Computed values

Within r²SCAN, RuMnNbTa [P4mm] is found to have a Ta 5d partial density of states at the Fermi level per eV per Ta atom of 0.31, a Nb 4d partial density of states at the Fermi level per eV per Nb atom of 0.63, a Mn 3d partial density of states at the Fermi level per eV per Mn atom of 0.29 and a Ru 4d partial density of states at the Fermi level per eV per Ru atom of 0.42.
Within r²SCAN, InTi5 [P-62m] is found to have a K0 of 110 GPa.